Calculated properties

According to HSE06 ΔSCF on r²SCAN+rVV10 geometries, a surface Hf atom (bonded to 6 O, and to Se of the adsorbate; 3.3 Å below the adsorbate-free surface's top heavy atom) beside intact adsorbed H2Se on amorphous HfO2 surface at a coverage of 6.7 OH per nm² (coverage 0.84 × 10¹⁴ cm⁻²) (remark: its lab check passed, but had no case like this; one small patch, and a learned potential made the glass; less sure for a transition metal in a compound) has a Hf 4f7/2 CLS relative to the substrate component of 0.25 eV.